{"compound": "amorphous InGaZnO4 of low density (5.24 g/cm³)", "system": "Ga atom (bonded to 4 O; 3.77 Å from the defect) at an O vacancy holding one H (charge -1; as H on metal; the missing O was bonded to 1 In, 1 Ga and 1 Zn; nearest metals Zn at 1.6 Å, Ga at 2.1 Å, In at 2.7 Å, In at 3.6 Å and In at 3.7 Å)", "method": "HSE06 on r2SCAN geometries", "remark": "such values missed their lab check; a learned potential made the glass; metals trap two of the electrons, and in HSE06 such forms are almost never as stable as charge +1; includes a lasting rearrangement of the glass", "C_Q(⁷¹Ga) [MHz]": -15.5}
{"compound": "a free-standing (001) film of 4 cation layers cut from monoclinic (P21/c) Hf0.5Zr0.5O2", "system": "Hf and Zr in alternate planes, in-plane lattice relaxed, with areas as cut, bare", "method": "LDA on r2SCAN+rVV10 geometries", "remark": "not checked against measurements; the film left that phase as it relaxed, and what it became depends on the search", "slab energy in excess of the bulk crystal divided by the total area of both surfaces [J/m²]": 1.251, "energy above the bulk monoclinic (P21/c) polymorph [meV per cation]": 519.5, "abs. face-to-face vacuum-level offset [eV]": 0.00}
{"compound": "SiFI* → SiI* + F* on the Si-terminated C54-TiSi2(111) surface", "method": "RPBE//rev-vdW-DF2", "energy barrier for the surface reaction from the adsorbed initial state [eV]": 0.73}
{"compound": "Si-substituted anatase TiO2 (1 Si on Ti sites per 8 formula units)", "system": "fully relaxed, space group P-42m", "method": "r2SCAN+rVV10", "remark": "not checked against measurements", "mean bond distance around Ti [angstrom]": 1.940, "Ti-site ECoN": 5.9, "mean bond distance around Si [angstrom]": 1.801, "Si-site ECoN": 6}
{"compound": "amorphous 1:1:2 indium-gallium-zinc oxide", "system": "O atom (bonded to 2 In and 1 Zn; to 2 In and 2 Zn without the defect; 2.41 Å from the defect) at an O vacancy holding two H (charge 0; as two H on metals; the missing O was bonded to 1 In and 3 Zn; nearest metals Zn at 1.8 Å, In at 2.1 Å, Zn at 2.1 Å, Zn at 2.6 Å and Zn at 3.5 Å)", "method": "LAK on r2SCAN geometries", "remark": "such values missed their lab check; a learned potential made the glass", "¹⁷O QCC (C_Q) [MHz]": 3.69}
{"compound": "SiFCH3* → CH3* + SiF* on Ni/Si-terminated NiSi(111)", "method": "harmonic transition-state theory on optB88-vdW//rev-vdW-DF2", "remark": "the same calculation in rev-vdW-DF2 missed its lab check on barriers", "log10 kf(200 °C) in s⁻¹": 0.6, "log10 kf(300 °C) in s⁻¹": 2.6, "log10 kf(400 °C) in s⁻¹": 4.0, "log10(k_rev/s⁻¹) at 300 °C, per site at unit coverages": -2.6}
{"compound": "β-Si3N4 (0001) surface with NH2 and NH densities of 6.0 and 6.0 nm⁻², respectively", "system": "reaction Hf-N-H* + Ti(NMe2)4 → Hf-N-Ti(NMe2)3* + HNMe2 (next cycle's ligand exchange; following N-H* + HfCl4 → N-HfCl3* + HCl and then N-HfCl3* + NH3 → N-HfCl2(NH2)* + HCl and then N-HfCl2(NH2)* + NH3 → N-HfCl(NH2)2* + HCl and then N-HfCl(NH2)2* + NH3 → N-Hf(NH2)3* + HCl; the grafted Hf is bonded to one N and two NH2 of the surface), in-plane supercell area 1.50 nm²", "method": "rev-vdW-DF2//r2SCAN+rVV10", "remark": "not checked against measurements", "pre-reaction adsorption energy, negative when bound [eV]": -0.57, "ΔE_rxn from the separated reactants to the separated products [eV]": -0.31, "E_rxn at the most stable site found (separated products vs. separated reactants) [eV]": -0.53, "reaction energy from separated reactants to adsorbed products, before desorption [eV]": -0.69, "energy of desorption of the gaseous product [eV]": 0.38}
{"compound": "MgO(100) slab with 0.7 HCl per nm² adsorbed on its originally bare surface", "system": "1.41 nm² slab cell", "method": "RPBE//r2SCAN+rVV10", "vacuum level shift relative to the unmodified surface, referenced to the electrostatic potential deep in the slab [eV]": 0.88}
{"compound": "V_O defect in amorphous In-Zn oxide, In/Zn = 2/1", "system": "168-atom model no. 5, EF = E_CBM, chemical potential from ½O2", "method": "HSE06 (relaxed in HSE06)", "remark": "a learned potential made the glass; not checked against measurements; corrected for the glass's own relaxation", "formation energy at the most stable site in charge state +2 [eV]": 1.28}
{"compound": "BaIn", "space_group": "Cmcm, No. 63", "system": "r2SCAN cell and atomic positions, with b > a > c", "method": "LAK + Boltzmann transport with a constant mean free path", "remark": "not checked against measurements", "transverse orbital magnetoresistance ratio averaged over three axes for field times mean free path of 100 T nm [%]": 3.3, "transverse orbital magnetoresistance ratio averaged over three axes for field times mean free path of 1000 T nm [%]": 100, "relative resistivity change from orbital motion in a longitudinal magnetic field, averaged over three axes at Bℓ = 100 T nm [%]": 1.2, "relative resistivity change from orbital motion in a longitudinal magnetic field, averaged over three axes at Bℓ = 1000 T nm [%]": 17}
{"compound": "ZrO2:Si (6.25 cat%) in the monoclinic P21/c phase", "system": "Zr30Si2O64 SQS supercell, one configuration, matched to the polar phase's (001) plane at 0% biaxial strain, own lowest-energy orientation", "method": "DFT-PBEsol", "remark": "not checked against measurements", "shortest edge length of the pseudo-cubic unit cell [angstrom]": 5.038, "intermediate-length cell edge in the pseudocubic setting [angstrom]": 5.290, "longest pseudocubic lattice constant [angstrom]": 5.362}
{"compound": "YCu2Sn2", "space_group": "P4/nmm, No. 129", "system": "r2SCAN lattice parameters and atomic positions", "method": "PBEsol + Boltzmann transport with a constant relaxation time", "remark": "the same calculation in r2SCAN missed its lab check on Hall coefficients for a constant mean free path", "ordinary Hall coefficient R0 at 295 K in a weak field parallel to a (negative for electron-like carriers) [×10⁻¹⁰ m³/C]": 1.02, "ordinary Hall coefficient R0 in the low-field limit (T = 295 K, H ∥ c, negative for electrons) [×10⁻¹⁰ m³/C]": 1.54, "directional mean of the ordinary Hall coefficient for ωcτ ≪ 1 at 295 K (RH < 0 for electrons) [×10⁻¹⁰ m³/C]": 1.20}
{"compound": "a-HfO2 slab with 6.7 surface OH per nm²", "system": "reaction [C2H3O2]* + Ru(tmm)(CO)3 → [C2H3O2]Ru(tmm)(CO)2* + CO (Ru(tmm)(CO)3 = tricarbonyl(trimethylenemethane)ruthenium) at a full inhibitor layer of acetic acid (bound by AcOH + OH* → C2H3O2* + H2O; 6.7 per nm²), less one molecule per cell,, in-plane cell area 1.19 nm²", "method": "r2SCAN+rVV10", "remark": "not checked against measurements; an unconfirmed saddle; one patch of a glass that a learned potential made", "transition-state energy referenced to the reactants at infinite separation [eV]": 1.27, "activation barrier from the adsorbed state [eV]": 1.79}
{"compound": "gaseous SiHBr3", "method": "ωB97X-D3(BJ)", "total dipole moment [D]": 0.70}
{"compound": "[Ru(H2O)6]³⁺(aq) + H2P2O7²⁻(aq) ⇌ [Ru(H2P2O7)(H2O)5]⁺(aq) + H2O", "system": "ligand, in any protonation state: pyrophosphate", "method": "PBE0-D3(BJ)/SMD//B3LYP-D4 with no outer waters", "remark": "the same calculation in ωB97M-V/SMD missed its lab check; the method's mean absolute error on like measurements is 8.8 log units", "base-10 logarithm of the binding constant K at 25 °C": 21.7}
{"compound": "defective monoclinic HfO2 (P21/c) containing non-charge-compensated O vacancies, 1.56% of O sites", "system": "constrained to polar-phase (111) (ε_biaxial = +2%), own most stable orientation, Hf32O63 per cell", "method": "DFT-PBEsol", "remark": "not checked against measurements", "energy referenced to the polar Pca21 film [meV per formula unit]": -19.0}
{"compound": "gaseous SnCl2(NEtMe)⁻", "system": "singlet, anion of: dichloro(ethylmethylamido)tin", "method": "ωB97X-D3(BJ)", "charge on the Sn atom from Hirshfeld population analysis (HPA) [e]": 0.19, "lowest net atomic charge on Cl from Hirshfeld population analysis [e]": -0.41, "maximum Cl partial atomic charge (Hirshfeld) [e]": -0.37, "stockholder (Hirshfeld) charge on the ethyl(methyl)amido ligand [e]": -0.42}
{"compound": "CCN(ads) → CN(ads) + C(ads) on Ir(211)", "method": "harmonic transition-state theory on optB88-vdW//rev-vdW-DF2", "remark": "the same calculation in rev-vdW-DF2 missed its lab check on barriers", "log10 kf(200 °C) in s⁻¹": 2.8, "log10 kf(300 °C) in s⁻¹": 4.6, "log10 kf(400 °C) in s⁻¹": 5.9, "log10(k_rev/s⁻¹) at 300 °C, per site at unit coverages": 0.6}
{"compound": "c-In2O3", "system": "Se_{O}, most stable configuration of each charge state", "method": "hybrid DFT (HSE06)", "remark": "not checked against measurements", "relaxation volume of the defect with charge 0 [Å3]": 18.1, "(dE_f/dε_∥)_min over orientations, (001) biaxial strain, tension positive, q = 0 [meV/%]": -228, "maximum dE_f/dε over defect orientations for biaxial tensile strain in the (001) plane, charge state 0 [meV/%]": -150, "lowest slope of formation energy vs. tensile strain among defect orientations, uniaxial stress along [110], charge 0 [meV/%]": -133, "strain derivative of the defect formation energy for uniaxial stress along [110] (tensile strain positive), charge state 0, maximum over defect orientations [meV/%]": -13}
{"compound": "the gas-phase reaction AsBr2 → AsBr + Br", "method": "ωB97M-V//PBE0-D3(BJ)", "bond dissociation enthalpy at 298 K [kJ/mol]": 242.3, "ΔG (298 K, 1 bar) [kJ/mol]": 209, "ΔG (500 K, 1 bar) [kJ/mol]": 186, "ΔG (700 K, 1 bar) [kJ/mol]": 163}
{"compound": "a-SiBCN containing 8 at.% H (Si28B24N54C8H10 cell)", "system": "one triplet O2 molecule, at one cell's bottleneck, in a ring of 5 Si, 4 B, 1 C and 8 N atoms, centred 1.67 Å from the nearest atom of the undisturbed glass, closest contact O to H 1.85 Å, at the transition state", "method": "r2SCAN+rVV10", "remark": "the glass is a bond-switching model; the search can miss sites where the gas takes an electron or reacts; for the intact gas, which may also react with the glass; another electronic state may be lower", "total Bader charge of the molecule [e]": -0.17, "integrated spin density on the molecule divided by the free-molecule value": 0.93, "intramolecular bond distance [angstrom]": 1.245, "greatest distance moved by any atom of the glass [angstrom]": 0.17, "glass-network distortion energy ΔE_dist [eV]": 0.09}
{"compound": "gaseous MoCl2Br2⁻", "system": "quartet, anion of: dibromodichloromolybdenum", "method": "ωB97X-D3(BJ)", "vibrational zero-point energy [eV]": 0.099, "min. harmonic vib. freq. [1/cm]": 46, "highest vibrational frequency in the harmonic approximation [1/cm]": 397}
{"compound": "amorphous 2:3:1 indium-gallium-zinc oxide", "system": "O atom (bonded to 1 In and 2 Ga at 1.83 to 2.24 Å), quenched, defect-free, sample ID 2", "method": "r2SCAN with semicore states", "remark": "such values missed their lab check; a learned potential made the glass", "¹⁷O QCC (C_Q) [MHz]": 5.78}
{"compound": "native copper oxide modeled as Cu2O(100) with 5.6 bridging OH nm⁻²", "system": "reaction O-H* + Si(nPr)(OMe)3 → O-Si(nPr)(OMe)2* + MeOH (Si(nPr)(OMe)3 = trimethoxy(propyl)silane), at a gas pressure of 10 Pa, in a 1.43 nm² simulation cell", "method": "transition-state theory on r2SCAN+rVV10", "remark": "this method missed its lab check on sticking probabilities", "Arrhenius activation energy at 250 °C, relative to the adsorbed state [eV]": 0.97, "log10 of the pre-exponential factor for the reaction from the adsorbed state in s⁻¹ at 250 °C": 10.6, "log10 of the rate constant from the adsorbed state in s⁻¹ at 250 °C": 1.3, "log10 of the rate constant of the reverse reaction in s⁻¹ at 250 °C": -1.3, "log10 of the probability of reaction per gas-surface collision at 250 °C": -8.1}